DFT results

compound, case, theory, remark, initial-state In 1s binding-energy shift (relative to its element's mean in the defect-free film) [eV], initial-state In 1s binding-energy shift (relative to the same atom without the defect) [eV]
amorphous In-Ga-Zn oxide (In:Ga:Zn = 2:3:1), "In atom (bonded to 5 O; 3.37 Å from the defect) at an O vacancy holding two H (charge 0; as two H on metals; the missing O was bonded to 2 In and 2 Ga; nearest metals Ga at 2.2 Å, In at 2.3 Å, In at 2.4 Å, Ga at 2.5 Å and In at 3.4 Å)", DFT (r2SCAN), not checked against measurements; a learned potential made the glass; with the core hole its sign may differ, 0.21, 0.02